Calculated properties

1. monoclinic SnSi4C2Ge3 (space group Cm): GFN1-xTB (tight binding) density of states within about 0.2 eV of the Fermi level 0.050 states/eV per atom
2. VFeN2 (space group P-4m2): DFT-r2SCAN density of states within about 0.2 eV of the Fermi level 0.696 states/eV per atom, mean Fermi velocity 2.453 10⁵ m/s, spin polarisation near the Fermi level -28.53 %, largest spin moment on one atom 2.468 μB
3. tetragonal CoAl4 (space group I4/mmm): MS2 density of states within about 0.2 eV of the Fermi level 0.389 states/eV per atom
4. cubic Laves phase HfMo2, uniaxial [110] strain of +1%: DFT-PBEsol density of states within about 0.2 eV of the Fermi level 0.520 states/eV per atom, energy relative to the unstrained cell 1.064 meV/atom, uniaxial stress, positive in tension 2.000 GPa
5. tetragonal WTiO4 (space group I-4m2), under biaxial strain of +1.5% in the (001) plane: DFT-r2SCAN density of states within about 0.2 eV of the Fermi level 0.354 states/eV per atom, energy relative to the unstrained cell 10.15 meV/atom, mean in-plane stress, positive in tension 9.782 GPa
6. monoclinic HfTaNb2N4 (space group P2/m), at a pressure of 10 GPa: DFT-PBE density of states within about 0.2 eV of the Fermi level 0.390 states/eV per atom
7. AuNiPdSn (space group P3m1), +1.2% biaxial strain in the (11-20) plane: DFT-PBE density of states within about 0.2 eV of the Fermi level 0.527 states/eV per atom, mean Fermi velocity 4.631 10⁵ m/s, energy relative to the unstrained cell 1.169 meV/atom, mean in-plane stress, positive in tension 0.807 GPa
8. monoclinic Si5C3 (space group Cm), shear strain of +0.75% between the [001] and [010] directions: DFT (LDA) density of states within about 0.2 eV of the Fermi level 0.108 states/eV per atom
9. dyscrasite (Ag3Sb) (space group Pmm2), under biaxial strain of +1.5% in the (001) plane: DFT-r2SCAN density of states within about 0.2 eV of the Fermi level 0.296 states/eV per atom, mean Fermi velocity 9.335 10⁵ m/s, energy relative to the unstrained cell 2.305 meV/atom, mean in-plane stress, positive in tension 1.162 GPa
10. monoclinic Fe2CoNi (space group Cm), at a pressure of 10 GPa: DFT-r2SCAN density of states within about 0.2 eV of the Fermi level 0.653 states/eV per atom, mean Fermi velocity 3.680 10⁵ m/s, spin polarisation near the Fermi level -59.56 %, largest spin moment on one atom 2.857 μB
11. rhombohedral Mn2NiAuSb2 (space group R3m), under biaxial strain of +1% in the (0001) plane: DFT-PBE density of states within about 0.2 eV of the Fermi level 0.234 states/eV per atom, spin polarisation near the Fermi level 54.36 %, largest spin moment on one atom 4.056 μB, energy relative to the unstrained cell 1.636 meV/atom, mean in-plane stress, positive in tension 1.433 GPa
12. Sr2CrSnO6 (space group Fm-3m): DFT-r2SCAN density of states within about 0.2 eV of the Fermi level 0.429 states/eV per atom, spin polarisation near the Fermi level 100 %, largest spin moment on one atom 2.086 μB
13. Mo2N (space group I41/amd), +3.6% biaxial strain in the (001) plane, other dimensions held: DFT-PBE density of states within about 0.2 eV of the Fermi level 0.728 states/eV per atom
14. tetragonal LiFeP (space group P4/nmm), uniaxial [001] strain of +1.5%: DFT (LDA) density of states within about 0.2 eV of the Fermi level 0.513 states/eV per atom, energy relative to the unstrained cell 0.869 meV/atom, uniaxial stress, positive in tension 1.651 GPa
15. hexagonal HfZrN2 (space group P-6m2): r2SCAN+SOC density of states within about 0.2 eV of the Fermi level 0.257 states/eV per atom
16. rhombohedral Cu2HN (space group R3m): PBE+D3(BJ) density of states within about 0.2 eV of the Fermi level 0.161 states/eV per atom, mean Fermi velocity 2.058 10⁵ m/s